| Crystal | Space group | System | Functional | Remark | Result | experiment |
|---|---|---|---|---|---|---|
| rock salt SrSe | Fm-3m, No. 225 | - | PBE | without LO-TO splitting | top optical phonon 128 cm⁻¹ | zone-centre TO phonon 141 cm⁻¹ |
| TiNiSi-type MnNiGe | - | +2.4% strain applied along the [010] axis | PBE | - | volume 13.1 Å³ per atom | - |